According to rev-vdW-DF2, the band of the umbrella of CH3 bonded to N (mixed with the antisymmetric deformation of CH3 bonded to N; 7 modes per cell) at the reacting site after the step Mg-O-H* + Hf(NMe2)4 → Mg-O-Hf(NMe2)3* + HNMe2 (earlier: MgCp2 binds at O-H and loses Cp as CpH, then H2O replaces the grafted group's Cp with OH, releasing CpH) on (101)-oriented alpha-cristobalite SiO2 with 4.9 Q3 Si-OH surface sites per nm² (simulation cell of 1.6 nm²) (remark: such values missed their lab check in r2SCAN+rVV10; the product may have lower forms) has a harmonic wavenumber (intensity-weighted mean) of 1412 cm-1.
At the DFT-PBEsol level, the band of the bend of SiH bonded to three Si (mixed with the symmetric Si-C stretch of CH3 bonded to Si; 2 modes per cell) at the reacting site after the step Si-H* + SiMe3Cl → Si-SiMe3* + HCl on hydrogen-terminated silicon (100)-(2×1) with one hydrogen atom at each end of every dimer (simulation cell of 1.2 nm²) (remark: the product may have lower forms) shows a harmonic wavenumber (intensity-weighted mean) of 579 cm-1.
According to DFT-r2SCAN, a defect pair of La substituting for Hf and Si substituting for Hf in monoclinic HfO2 (charge -1, C1 symmetry, local vibrational mode: the highest of 3, mainly a stretch of O-Si) (remark: its lab check passed, but had no case like this; the structure may be metastable in r2SCAN) has a harmonic wavenumber of 955 cm-1, a harmonic wavenumber (³⁰Si in place of ²⁸Si at the defect's Si) of 950 cm-1 and a harmonic wavenumber (¹⁸O in place of ¹⁶O at an O 1.63 Å from the defect's Si) of 915 cm-1.
At the rev-vdW-DF2 level, the band of the bend of GeH bonded to three Ge (2 modes per cell) at the reacting site after the step SiH3CH3(g) → SiH2CH3* + H* (at the two atoms of one dimer (bare Ge and bare Ge)) on clean Ge(001)-2×1 (2.6 nm² cell) (remark: the product may have lower forms) shows a harmonic wavenumber (intensity-weighted mean) of 522 cm-1.
According to HSE06 at r²SCAN's lattice, a defect pair of P substituting for Ge and a vacant Ge site in alpha-quartz GeO2 (charge -1, C1 symmetry, local vibrational mode: the 3rd highest of 6 found about its light atoms, in a phonon gap) (remark: its lab check passed, but had no case like this; further local modes may be missing) has a harmonic wavenumber of 689 cm-1.
At the rev-vdW-DF2 level, the band of the Mo-O stretch of O bonded to Mo and Ti (mixed with the Ti-O stretch of O bonded to Mo and Ti; the lower in wavenumber of 2 such; one mode per cell) at the reacting site after the step MoO2Cl2 → MoO2Cl* + Cl* on bare TiN(100) (1.2 nm² cell) (remark: such values missed their lab check in r2SCAN+rVV10; the product may have lower forms) shows a harmonic wavenumber of 700 cm-1.
At the PBEsol at r²SCAN's lattice level, a defect pair of Si substituting for As and a vacant Ga site in zinc blende GaAs (charge -2, C3v symmetry, local vibrational mode: the only one, 2-fold degenerate) shows a harmonic wavenumber (64-site cell, one k-point) of 354 cm-1.
At the r²SCAN+rVV10 level, the band of the bend of NH bonded to Al and Hf (mixed with the antisymmetric Al-N stretch of NH bonded to three Al; the lower in wavenumber of 2 such; one mode per cell) at the reacting site after the step N-H* + Hf(NEtMe)4 → N-Hf(NEtMe)3* + HNEtMe on AlN(10-10) with NH2 and H coadsorbed one per site on all first-layer Al and N atoms respectively (simulation cell of 0.9 nm²) (remark: noisy force constants; the product may have lower forms) shows a harmonic wavenumber of 684 cm-1.
According to rev-vdW-DF2, the band of the symmetric N-H stretch of weakly hydrogen-bonded NH2 bonded to Hf and Si (mixed with the symmetric N-H stretch of weakly hydrogen-bonded NH2 bonded to Si; one mode per cell) at the reacting site after the step N-H* + HfCl4 → N-HfCl3* + HCl on amorphous Si3N4 surface carrying 4.3 × 10¹⁴ NH2/cm² and 4.3 × 10¹⁴ NH/cm² (simulation cell of 1.2 nm²) (remark: such values missed their lab check in r2SCAN+rVV10; one small patch, and a learned potential made the glass; the product may have lower forms) has a harmonic wavenumber of 3350 cm-1.
At the DFT-r2SCAN level, a defect pair of Be substituting for Ga and P substituting for N in alpha-GaN (charge 0, Cs symmetry, local vibrational mode: the 3rd highest of 6, mostly of atoms other than the defect's Be, in a phonon gap) (remark: its lab check passed, but had no case like this) shows a harmonic wavenumber of 447 cm-1.
According to HSE06 at r²SCAN's lattice, P substituting for S in zinc blende ZnS (F-43m) (charge -1, Td symmetry, local vibrational mode: the highest of 2, 3-fold degenerate) has a harmonic wavenumber (64-site cell, one k-point) of 397 cm-1.
At the DFT-r2SCAN level, a defect pair of P substituting for Si and a vacant Si site in 4H-SiC (4H polytype, charge -3, Cs symmetry, local vibrational mode: the 2nd highest of 3 found about its light atoms, mostly of atoms other than the defect's P, in a phonon gap) (remark: its lab check passed, but had no case like this; the defect has a further local mode, which wasn't calculated) shows a harmonic wavenumber of 701 cm-1 and a harmonic wavenumber (¹³C in place of ¹²C at a C 1.85 Å from the defect's P) of 684 cm-1.
According to rev-vdW-DF2, the band of the O-H stretch of weakly hydrogen-bonded OH bonded to two Zn (the higher in wavenumber of 2 such; one mode per cell) at the reacting site before the step O-MoO2Cl* + H2O → O-MoO2(OH)* + HCl (earlier: MoO2Cl2 binds at O-H and loses Cl as HCl) on amorphous InGaZnO4 surface carrying 6.9 × 10¹⁴ OH/cm² (simulation cell of 1.2 nm²) (remark: such values missed their lab check in r2SCAN+rVV10; one small patch, and a learned potential made the glass) has a harmonic wavenumber of 3599 cm-1.
According to PBEsol at r²SCAN's lattice, a defect pair of P substituting for Si and a vacant Zr site in zircon (ZrSiO4) (charge -1, C1 symmetry, local vibrational mode: the 2nd highest of 3 found about its light atoms, mainly a stretch of Si-O, in a phonon gap) (remark: its lab check passed, but had no case like this) has a harmonic wavenumber of 749 cm-1.
According to DFT-r2SCAN, a defect pair of Si substituting for Hf and W substituting for Hf in ordered Hf0.5Zr0.5O2 (Pc) (polar orthorhombic phase, Hf and Zr in alternate (001) planes, charge +2, C1 symmetry, local vibrational mode: the 2nd highest of 3 found about its light atoms, mainly a stretch of O-Si) (remark: its lab check passed, but had no case like this) has a harmonic wavenumber of 877 cm-1, a harmonic wavenumber (96-site cell, one k-point) of 902 cm-1, a harmonic wavenumber (³⁰Si in place of ²⁸Si at the defect's Si) of 870 cm-1 and a harmonic wavenumber (¹⁸O in place of ¹⁶O at an O 1.65 Å from the defect's Si) of 849 cm-1.
At the rev-vdW-DF2 level, the band of the Al-O stretch of OH bonded to two Al (mixed with the bend of OH bonded to two Al; 3 modes per cell) at the reacting site after the step O-H* + O-MoF5* → (O)2MoF4* + HF (earlier: MoF6 binds at O-H and loses F as HF) on hydroxylated α-Al2O3(0001), with 15.3 bridging OH per nm² (1.4 nm² cell) (remark: such values missed their lab check in r2SCAN+rVV10; the product may have lower forms; less sure, as it couples to atoms that were held) shows a harmonic wavenumber (intensity-weighted mean) of 694 cm-1.
At the DFT-r2SCAN level, a defect pair of Ag substituting for Cd and P substituting for Te in zinc blende CdTe (F-43m) (charge +2, Cs symmetry, local vibrational mode: the 4th highest of 4) (remark: the structure may be metastable in r2SCAN) shows a harmonic wavenumber of 183 cm-1.
According to HSE06 at r²SCAN's lattice, a H interstitial in cubic CaF2 (charge +1, D2h symmetry, local vibrational mode: the 2nd highest of 3, a bend or wag of H across its bonds to F and F) has a harmonic wavenumber of 1654 cm-1.
According to rev-vdW-DF2, the band of the wag of CH2 bonded to three Mo (one mode per cell) at the reacting site after the step Me* → CH2* + H* (earlier: Me is adsorbed alone) on bare Mo(110) surface (simulation cell of 1.1 nm²) (remark: such values missed their lab check in r2SCAN+rVV10; the product may have lower forms) has a harmonic wavenumber of 639 cm-1.
At the RPBE level, a defect pair of C substituting for S and P substituting for S in 2H-MoS2 (P6_3/mmc) (2H polytype, at the measured lattice, charge -1, C3v symmetry, local vibrational mode: the highest of 2, 2-fold degenerate) shows a harmonic wavenumber of 692 cm-1.
According to HSE06 at r²SCAN's lattice, a defect pair of a vacant O site and a H interstitial in antiferrodistortive SrTiO3 (charge +1, Cs but nearly C2v symmetry, local vibrational mode: the 2nd highest of 3, a bend or wag of H across its bonds to Ti and Ti) (remark: the perfect host has unstable modes in r2SCAN; the H fills the vacancy; may lie within the host's longitudinal optical band) has a harmonic wavenumber (70-site cell, one k-point) of 862 cm-1.
According to HSE06 at r²SCAN's lattice, B on Mg's site next to B on Mg's site in MgO (Fm-3m) (charge +2, Ci symmetry, local vibrational mode: the 3rd highest of 8, shared by the defect's B and B) (remark: its lab check passed, but had no case like this) has a harmonic wavenumber of 1152 cm-1.